First-principles data

LaNd6BiO12 (0001) (No. 148) by r2SCAN+rVV10 (remark: about 0.7 eV more on a face of like energy; 4f levels left out) -> ionisation potential from a semi-local functional 3.16 eV, electron affinity χ from a semilocal functional -0.11 eV
BaThSbS (No. 160) by r2SCAN+rVV10 -> cell volume per atom 32 A^3/atom